DFT results

the study of adsorption in HSE06 (starting from r2SCAN's structures) predicts that the (100) face of tetragonal LaIr₄B₄ (P4₂/n) has an E_ads(H) from HSE06 of -0.43 eV, an E_ads(S) from HSE06 of -1.225 eV and a hydrogen adsorption energy minus sulfur adsorption energy with the HSE06 hybrid functional of 0.80 eV. the study of adsorption in HSE06 (starting from r2SCAN's structures) gives the (010) face of monoclinic SrP₂ (P2₁/c) (remark: at this coverage) an E_ads(H) from HSE06 of 0.42 eV. the study of adsorption in HSE06 (starting from r2SCAN's structures) predicts that the (10-10) surface of Ti2GaC MAX phase (P63/mmc) has an E_ads(H) from HSE06 of -0.793 eV. the study of adsorption in HSE06 (starting from r2SCAN's structures) gives the (112) face of D022-TiGa₃ (slab: large) an E_ads(H) from HSE06 of -0.23 eV. the study of adsorption in HSE06 (starting from r2SCAN's structures) gives the (511̄) face of monoclinic Pd₈Ge₂Sb (C2/m) an E_ads(H) from HSE06 of -0.47 eV, an E_ads(S) from HSE06 of -1.271 eV and a hydrogen adsorption energy minus sulfur adsorption energy with the HSE06 hybrid functional of 0.80 eV. the study of adsorption in HSE06 (starting from r2SCAN's structures) predicts that the (111) face of CrB-type MoB has an E_ads(H) from HSE06 of -0.35 eV. the study of adsorption in HSE06 (starting from r2SCAN's structures) predicts that the (111) face of orthorhombic V₂B₃ (Cmcm) has an E_ads(H) from HSE06 of -0.926 eV. the study of adsorption in HSE06 (starting from r2SCAN's structures) predicts that the (010) surface of Hf3CN2 (Immm) has an E_ads(H) from HSE06 of -0.31 eV, an E_ads(N) from HSE06 of 0.03 eV and a hydrogen adsorption energy minus nitrogen adsorption energy with the HSE06 hybrid functional of -0.34 eV. the study of adsorption in HSE06 (starting from r2SCAN+rVV10's structures) gives the (110) face of tetragonal Sr₄Sb₂O (I4mm) (remark: at this coverage) an E_ads(H) from HSE06 of 0.46 eV. the study of adsorption in HSE06 (starting from r2SCAN's structures) gives the (10-12) surface of Hf2Zr2Al3 (P6/mmm) an E_ads(H) from HSE06 of -1.302 eV. the study of adsorption in HSE06 (starting from r2SCAN's structures) predicts that the (110) surface of Sr3CdO4 (Pm-3m) (remark: at this coverage) has an E_ads(H) from HSE06 of -0.38 eV. the study of adsorption in HSE06 (starting from r2SCAN's structures) predicts that the (100) surface of FeSi-type RuSi (P213) has an E_ads(H) from HSE06 of -0.46 eV. the study of adsorption in HSE06 (starting from r2SCAN's structures) gives the (201) face of orthorhombic ordered Zr₀.₂₅Ti₀.₇₅N (Cmmm) an E_ads(H) from HSE06 of -0.17 eV, a ΔE_ads(OH) at the HSE06 level of -1.647 eV and a HSE06-calculated ΔE_H* − ΔE_OH* of 1.47 eV. the study of adsorption in HSE06 (starting from r2SCAN+rVV10's structures) gives the (001) face of anti-Ruddlesden–Popper Ca₄As₂O (I4/mmm) an E_ads(H) from HSE06 of 1.36 eV. the study of adsorption in HSE06 (starting from r2SCAN's structures) predicts that the (100) face of orthorhombic PbZrO₃ (Amm2) has an E_ads(H) from HSE06 of 0.02 eV. the study of adsorption in HSE06 (starting from r2SCAN's structures) gives the (110) face of tetragonal ordered Sn₀.₅Ge₀.₅O₂ (I4₁md) (remark: at this coverage) an E_ads(H) from HSE06 of -0.20 eV.